Simulation summary

Formula, System, Method, Remark, Result
unsupported 2-cation-layer ZrO2 (001) slab cleaved from the monoclinic P21/c phase, each face losing 2 O per 27 Å² and gaining 2 F for every O lost, PBEsol on r2SCAN+rVV10 geometries, not checked against measurements, "surface energy γ (mean of both faces, relative to the crystal and free HF and H2O at 0 K) -0.93 J m⁻²; energy with respect to the bulk monoclinic (P21/c) phase and isolated HF and H2O molecules at 0 K -780.1 meV per cation; reaction energy relative to the bare film per O replaced by 2 F, consuming HF and releasing H2O (negative if favorable) -2.227 eV; abs. face-to-face vacuum-level offset 0.00 eV"
substrate-free film with 6 layers of cations cut parallel to (100) from a theta-phase Al2O3 crystal (C2/m), "indexed on a 11.8 × 2.9 × 5.6 Å cell, 2×1 cell, with 2 × (O replaced by NH) on each face per 33 Å² cell", r2SCAN on r2SCAN+rVV10 geometries, not checked against measurements, "surface energy γ (mean of both faces, relative to the crystal and free NH3 and H2O at 0 K) 1.92 J m⁻²; energy relative to the bulk α (corundum, R-3c) phase and free NH3 and H2O at 0 K 379.3 meV per cation; energy of the crystal that it was cut from relative to the bulk α (corundum, R-3c) phase 54.6 meV per cation; E_sub per O replaced by NH (referenced to the clean slab, NH3 consumed, H2O formed, negative if favored) 1.138 eV"
a free-standing (010) film of 6 cation layers cut from polar orthorhombic (Pca21) Hf0.5Zr0.5O2, "polar axis c, Hf and Zr in alternate planes, 2×1 cell, bare", r2SCAN+rVV10, not checked against measurements, surface energy γ (mean of both faces) 2.04 J m⁻²; ΔE_tot w.r.t. the bulk P21/c phase 601.1 meV per cation; E(parent bulk) − E(monoclinic P21/c bulk) 38.7 meV per cation; abs. face-to-face vacuum-level offset 0.00 eV
a free-standing (100) film of 8 cation layers cut from tetragonal (P42/nmc) HfO2, "indexed on a 3.6 × 3.6 × 5.2 Å cell, with 3 × (O replaced by NH) on each face per 37 Å² cell", HSE06 on r2SCAN+rVV10 geometries, not checked against measurements; it may have no barrier to the lower form; only metastable, "surface energy γ (mean of both faces, relative to the crystal and free NH3 and H2O at 0 K) 2.61 J m⁻²; energy with respect to the bulk monoclinic (P21/c) phase and isolated NH3 and H2O molecules at 0 K 904.4 meV per cation"